At the transition-state theory on HSE06-D3(BJ)//r2SCAN+rVV10 level, the reaction RuO3(OH)* + H2 → (RuO3(OH)·H2)* (with its H-H bond parted) on amorphous Al2O3 with 7.2 OH per nm², carrying the product of O-H* + RuO4 → O-RuO3(OH)* (1.11 nm² cell, gas at 10 Pa) (remark: not checked against measurements; its electronic state is in doubt; one patch of a glass that a learned potential made; the slab has a lower form) shows an activation energy of the reaction from the adsorbed state, from the local Arrhenius slope at 250 °C of 0.13 eV and a log10(k/s⁻¹) from the adsorbed state at 250 °C of 9.9.